Computed values

When VFe2 (space group Immm) is calculated with r²SCAN (remark: doubtful), the D_calc is 7.329 g/cm3, the mean distance to the closest neighbouring atom is 2.518 Å, the unit-cell parameter a is 2.941 Å, the lattice parameter b is 2.943 Å, the unit-cell parameter c is 8.516 Å and the average nearest-neighbor distance at the 12-coordinate Fe site is 2.642 Å.
We ran GGA-PBEsol on MgZr2Pd3 (space group P4/mmm) and found that its D_calc is 8.398 g/cm3, its mean distance to the closest neighbouring atom is 2.810 Å, its unit-cell parameter a is 3.232 Å, its unit-cell parameter c is 9.959 Å and its average nearest-neighbor distance at the 14-coordinate Zr site is 3.030 Å.
We ran GGA-PBEsol on La3Ga2 (space group I4/mmm) and found that its D_calc is 6.904 g/cm3, its mean distance to the closest neighbouring atom is 3.168 Å, its unit-cell parameter a is 3.791 Å, its unit-cell parameter c is 18.61 Å and its average nearest-neighbor distance at the 8-coordinate Ga site is 3.204 Å.
When Ir6Zn3ZrAl2 (space group Immm) is calculated with r²SCAN, the D_calc is 14.60 g/cm3, the mean distance to the closest neighbouring atom is 2.599 Å, the unit-cell parameter a is 4.317 Å, the lattice parameter b is 6.114 Å, the unit-cell parameter c is 12.88 Å and the mean Al–neighbor distance (8 nearest neighbors) is 2.604 Å.
We ran r²SCAN on HfSi2GeO8 (space group Cmmm) and found that its D_calc is 6.463 g/cm3, its mean distance to the closest neighbouring atom is 1.823 Å, its unit-cell parameter a is 6.150 Å, its lattice parameter b is 6.327 Å, its unit-cell parameter c is 5.748 Å and its average nearest-neighbor distance at the 6-coordinate Si site is 1.818 Å.
We ran r²SCAN on ordered Zn0.5Hg0.5S0.5Te0.5 (space group Pmm2) and found that its D_calc is 6.584 g/cm3, its mean distance to the closest neighbouring atom is 2.554 Å, its unit-cell parameter a is 4.210 Å, its lattice parameter b is 4.254 Å, its unit-cell parameter c is 11.99 Å and its average nearest-neighbor distance at the 4-coordinate Zn site is 2.463 Å.
When In2C (space group P63/mmc) is calculated with r²SCAN, the D_calc is 7.072 g/cm3, the mean distance to the closest neighbouring atom is 2.370 Å, the unit-cell parameter a is 3.534 Å, the unit-cell parameter c is 10.49 Å and the average nearest-neighbor distance at the 3-coordinate In site is 2.370 Å.
When Hf2InN (space group R-3m) is calculated with r²SCAN, the D_calc is 12.04 g/cm3, the mean distance to the closest neighbouring atom is 2.456 Å, the unit-cell parameter a is 3.225 Å, the unit-cell parameter c is 22.32 Å and the minimum distance from In to any other atom is 3.089 Å.
We ran GGA-PBEsol on Ge2BiGaSe5 (space group Cm) and found that its D_calc is 5.808 g/cm3, its mean distance to the closest neighbouring atom is 2.515 Å, its unit-cell parameter a is 12.17 Å, its lattice parameter b is 5.659 Å, its unit-cell parameter c is 9.077 Å and its interaxial angle β in the conventional cell is 131.5 deg.
We ran r2SCAN+D3(BJ) on Sc3VO4Cl4 (space group Fmm2) and found that its D_calc is 3.032 g/cm3, its mean distance to the closest neighbouring atom is 2.164 Å, its unit-cell parameter a is 6.853 Å, its lattice parameter b is 7.775 Å, its unit-cell parameter c is 16.10 Å and its mean Sc–neighbor distance (4 nearest neighbors) is 2.094 Å.
We ran r²SCAN on Cr2Ga (space group I4/mmm) and found that its D_calc is 7.847 g/cm3, its mean distance to the closest neighbouring atom is 2.447 Å, its unit-cell parameter a is 2.951 Å, its unit-cell parameter c is 8.443 Å and its average nearest-neighbor distance at the 14-coordinate Ga site is 2.710 Å.
When Ti2Ni5Pd (space group C222) is calculated with r²SCAN, the D_calc is 8.518 g/cm3, the mean distance to the closest neighbouring atom is 2.509 Å, the unit-cell parameter a is 5.125 Å, the lattice parameter b is 7.346 Å, the unit-cell parameter c is 5.133 Å and the mean Pd–neighbor distance (12 nearest neighbors) is 2.593 Å.
When Sc4Ga2N (space group I4/mmm) is calculated with GGA-PBEsol, the D_calc is 4.351 g/cm3, the mean distance to the closest neighbouring atom is 2.373 Å, the unit-cell parameter a is 4.260 Å, the unit-cell parameter c is 14.02 Å and the average Sc-site bond length (first coordination sphere) is 2.191 Å.
We ran r²SCAN on HfZr2Ti6CN2 (space group Cm) and found that its D_calc is 6.233 g/cm3, its mean distance to the closest neighbouring atom is 2.122 Å, its unit-cell parameter a is 7.691 Å, its lattice parameter b is 8.562 Å, its unit-cell parameter c is 5.580 Å and its interaxial angle β in the conventional cell is 93.84 deg.
We ran r²SCAN on TiSnTeSSe2 (space group P1) and found that its D_calc is 4.237 g/cm3, its mean distance to the closest neighbouring atom is 2.400 Å, its mean S–neighbor distance (2 nearest neighbors) is 2.353 Å and its mean Te–neighbor distance (2 nearest neighbors) is 2.690 Å.
When Be3Cd2Zn2S7 (space group R3m) is calculated with r²SCAN, the D_calc is 3.829 g/cm3, the mean distance to the closest neighbouring atom is 2.217 Å, the unit-cell parameter a is 3.728 Å, the unit-cell parameter c is 65.63 Å and the average S-site bond length (first coordination sphere) is 2.270 Å.